Calculated properties

- MoSeTe (space group P$\bar{6}$m2, hexagonal), -3% biaxial strain in the (0001) plane: r²SCAN+D3(BJ) elastic strain energy 25.83 meV/atom, mean biaxial stress (tension positive) -6.358 GPa
- C15 NbCr2 (space group Fd-3m), +2% biaxial strain in the (001) plane: SevenNet-l3i5 (machine-learned potential) elastic strain energy 7.683 meV/atom, mean biaxial stress (tension positive) 4.317 GPa
- SiSn (space group Cm), -1% biaxial strain in the (100) plane: PET-OMAD-S (machine-learned potential) elastic strain energy 1.778 meV/atom, mean biaxial stress (tension positive) -1.106 GPa
- zinc-blende Si$_{0.5}$Ge$_{0.5}$, +0.75% biaxial strain in the (001) plane: SevenNet-0 (machine-learned potential) elastic strain energy 0.871 meV/atom, mean biaxial stress (tension positive) 0.845 GPa
- Cu2ZnSnO4 (space group P-3m1), -1.6% biaxial strain in the (0001) plane: rigid-ion Morse (force field) elastic strain energy 4.960 meV/atom, mean biaxial stress (tension positive) -3.891 GPa
- Ge5Si3 (space group P3m1), +2% biaxial strain in the (0001) plane: Tersoff (force field) elastic strain energy 10.02 meV/atom, mean biaxial stress (tension positive) 3.640 GPa
- VTiO$_{4}$ (space group I$\bar{4}$m2, tetragonal), -3% biaxial strain in the (110) plane, other dimensions held: MACE-MPA-0 (machine-learned potential) elastic strain energy 24.90 meV/atom, mean biaxial stress (tension positive) -12.24 GPa
- Al$_{2}$B$_{3}$N$_{2}$P$_{3}$ (space group Cm, monoclinic), +3% uniaxial strain along [010]: DFT (LDA) (remark: doubtful) elastic strain energy 9.484 meV/atom
- HfTiCrN$_{3}$ (space group P3m1, trigonal), -1% biaxial strain in the (0001) plane: SevenNet-0 (machine-learned potential) elastic strain energy 2.445 meV/atom, mean biaxial stress (tension positive) -3.803 GPa
- WSnO$_{5}$ (space group Pm, monoclinic), +3.6% uniaxial strain along [001]: DFT-PBEsol elastic strain energy 3.325 meV/atom, longitudinal stress in uniaxial tension (+) or compression (−) 2.283 GPa
- Hf$_{3}$Te$_{4}$ (space group R$\bar{3}$m, rhombohedral), +1.5% biaxial strain in the (0001) plane: PBE+D3(BJ) (remark: doubtful) elastic strain energy 3.527 meV/atom
- aluminium phosphate (space group I$\bar{4}$, tetragonal), +1.2% uniaxial strain along [110]: AM05 elastic strain energy 0.236 meV/atom, longitudinal stress in uniaxial tension (+) or compression (−) 0.467 GPa